Calculated properties

1. NiAuSn2 [P-3m1], (10-10) surface plane, 10.8 Å thick film: PBE average nearest-neighbour interatomic distance 2.632 Å, film thickness measured between the outermost atomic centers 9.432 Å, shortest interatomic distance 2.589 Å
2. γ-tin difluoride [P4_12_12], (101) surface plane, 8.6 Å thick film: PBEsol (remark: doubtful) average nearest-neighbour interatomic distance 2.114 Å, shortest interatomic distance 2.082 Å
3. Bi2Se3 [Pnma], (100) surface, 17.5 Å film: LDA average nearest-neighbour interatomic distance 2.765 Å, film thickness measured between the outermost atomic centers 16.84 Å, shortest interatomic distance 2.665 Å
4. L12 Ni3Fe [Pm-3m], (111) surface, 8.1 Å film: PBEsol average nearest-neighbour interatomic distance 2.413 Å, film thickness measured between the outermost atomic centers 5.974 Å, shortest interatomic distance 2.391 Å
5. CrB-type zirconium monosilicide, (010) surface plane, 10.0 Å thick film: PBE average nearest-neighbour interatomic distance 2.675 Å, film thickness measured between the outermost atomic centers 7.452 Å, shortest interatomic distance 2.650 Å
6. Hf2S3Se [Cm], sheet, 1-layer: r2SCAN+D3(BJ) average nearest-neighbour interatomic distance 2.561 Å, thickness between the outermost atoms 3.033 Å, lattice parameter along the a axis 3.668 Å, b-axis lattice constant 6.346 Å
7. Sb4S5Se [Cm], sheet, 1-layer: PBE+D3(BJ) average nearest-neighbour interatomic distance 2.690 Å, thickness between the outermost atoms 6.662 Å, lattice parameter along the a axis 3.892 Å, b-axis lattice constant 6.747 Å
8. Co2Si [Pnma], (100) surface, 9.8 Å film: PBE average nearest-neighbour interatomic distance 2.303 Å, film thickness measured between the outermost atomic centers 8.905 Å, shortest interatomic distance 2.244 Å